K4BeBi2 (R-3m); r²SCAN+rVV10, from the elastic constants; vL (polycrystal): 2.50 km/s; S-wave velocity VS of the polycrystalline aggregate: 1.26 km/s; elastic Debye temperature: 114 K